| compound | space group | theory | heat of formation [eV/atom] |
|---|---|---|---|
| K3US4 | P2/c | r2SCAN+rVV10 | -1.64 |
| Sc3Ni7B2 | R-3m | r2SCAN meta-GGA | -0.54 |
| strontiohurlbutite (SrBe2(PO4)2) | - | r2SCAN meta-GGA | -2.93 |
| AsHS2 | Pna2_1 | r2SCAN+rVV10 | -0.17 |